| Crystal | Case | Functional | Remark | Result |
|---|---|---|---|---|
| a Ga dangling bond (backed by three As) near the interface of HfO2 on GaAs(110) | 1.0 Å into the GaAs from interface 1, the upper (110) face of GaAs against HfO2, total charge 0, reaction: Ga• + H2 → Ga-H + H | r2SCAN meta-GGA | one path at one site in one model; the H2 is bound to the site; the released atom ends up bonded, not free; the products have a lower arrangement; not checked against measurements | relative energy of the final state (zero: separated neutral dangling bond and H₂ gas molecule) 0.63 eV |
| a Si dangling bond (backed by three O) near the interface of SiO2 on Si0.75Ge0.25(110) strained to Si | 4.3 Å into the amorphous SiO2 from interface 2, total charge 0, reaction: Si• + H2 → Si-H + H | HISS | one path at one site in one model; the products have a lower arrangement; the same calculation in HSE06 missed its lab check | relative energy of the final state (zero: separated neutral dangling bond and H₂ gas molecule) 0.43 eV |
| •Si≡O3 defect near the SiO₂/Si(001) interface | 3.1 Å into the amorphous SiO2 from interface 1, total charge 0, reaction: Si• + H2 → Si-H + H | HSE06 hybrid DFT | one path at one site in one model; the products have a lower arrangement; this method missed its lab check | relative energy of the final state (zero: separated neutral dangling bond and H₂ gas molecule) 0.26 eV |
| near-interface Si dangling bond with three N back-bonds at Si₃N₄ on both polar faces of Al₀.₂₅Ga₀.₇₅N | 1.0 Å into the amorphous Si3N4 from interface 2, the N face, (000-1), of Al0.25Ga0.75N against Si3N4, total charge 0, reaction: Si• + H2 → Si-H + H | HSE06 hybrid DFT | one path at one site in one model; the products have a lower arrangement; not checked against measurements | relative energy of the final state (zero: separated neutral dangling bond and H₂ gas molecule) 0.65 eV |
| Si dangling bond with threefold C back-bonding near the nitrided SiO₂/4H-SiC interfaces on the polar c-plane faces | 0.7 Å into the 4H-SiC from interface 1, the Si face, (0001), of 4H-SiC against nitrided SiO2, total charge 0, reaction: Si• + H2 → Si-H + H | HSE06 hybrid DFT | one path at one site in one model; the end is hardly a minimum; this method missed its lab check | relative energy of the final state (zero: separated neutral dangling bond and H₂ gas molecule) 0.84 eV |
| dangling orbital on nitrogen back-bonded to one Al and two Ga atoms close to where Al₂O₃ meets the Al₀.₂₅Ga₀.₇₅N(0001) surface | 1.1 Å into the Al0.25Ga0.75N from interface 2, the N face, (000-1), of Al0.25Ga0.75N against Al2O3, total charge 0, reaction: N• + H2 → N-H + H | r2SCAN meta-GGA | one path at one site in one model; not checked against measurements | relative energy of the final state (zero: separated neutral dangling bond and H₂ gas molecule) 0.25 eV; ΔE_rxn (separated reactants → separated products) -0.09 eV |
| Ga3≡N• dangling bond near the SiO₂/GaN(1-100) interface | 0.8 Å into the GaN from interface 1, total charge 0, reaction: N• + H2 → N-H + H | r2SCAN meta-GGA | one path at one site in one model; the products have a lower arrangement; not checked against measurements | relative energy of the final state (zero: separated neutral dangling bond and H₂ gas molecule) -0.19 eV |
| twofold-coordinated N with a dangling bond (bonded to two Si) near the Si₄O₅N₂/Si(001) interface | 3.7 Å into the amorphous Si4O5N2 from interface 2, total charge 0, reaction: N• + H2 → N-H + H | LC-ωPBE | one path at one site in one model; not checked against measurements | relative energy of the final state (zero: separated neutral dangling bond and H₂ gas molecule) -0.59 eV; ΔE_rxn (separated reactants → separated products) -0.69 eV |